bare TiN(111), ending in Ti, surface Ti atom (bonded to 6 N; 2.3 Å below the surface's top heavy atom; one of 12 alike) | RPBE ΔSCF on r2SCAN+rVV10 geometries (remark: its lab check passed, but had no case like this) | core-level Ti 2p3/2 binding-energy shift (relative to the substrate's own line) -0.06 eV
clean C54 TiSi2(001) surface, surface Ti atom (bonded to 7 Si, and to O of the adsorbate; level with the adsorbate-free surface's top heavy atom) beside intact adsorbed acetone, surface coverage 0.64 nm⁻² | PBEsol ΔSCF on r2SCAN+rVV10 geometries (remark: its lab check passed, but had no case like this; the thin slab distorts; the surface is metastable, as it has a lower form) | core-level Ti 2p3/2 binding-energy shift (relative to the substrate's own line) 0.54 eV